Compound; Symmetry; Case; Method; Remark; Surface energy [J/m2]
FeCo5; No. 189; (10-10) face, 11.1 Å film; r2SCAN meta-GGA; doubtful: it includes the strain energy of another functional's geometry; 2.34